When Li2InGaSe4 (space group I-4) (at 8 GPa) is calculated with DFT-r2SCAN, the lowest optical-branch frequency at the BZ center (negative for an imaginary mode) is 53.22 cm⁻¹, the mean clamped-ion dielectric constant is 5.603, the n_avg (long-wavelength limit, mean over directions) is 2.367 and the extraordinary minus ordinary refractive index is 0.044.
When MgSnSeO6 (space group P312) is calculated with DFT-r2SCAN, the density is 5.319 g/cm3, the average distance from each atom to its closest neighbor is 1.879 Å, the cell length a is 5.032 Å, the lattice constant c is 4.526 Å and the average of the 6 shortest interatomic distances from the Mg site is 2.176 Å.
When trigonal LuKSe₂ (space group P3̄m1) (+2% (101̄0) biaxial strain, out-of-plane dimension fixed) is calculated with DFT-r2SCAN, the average distance from each atom to its closest neighbor is 2.976 Å, the shortest K–X distance (X in the first shell) is 3.383 Å and the largest K–ligand distance in the first coordination shell is 3.397 Å.
We ran r2SCAN0 on RbLiWO4 (space group I-4) (-1.2% uniaxial strain along [001]) and found that its atomic volume is 18.3 Å³ per atom.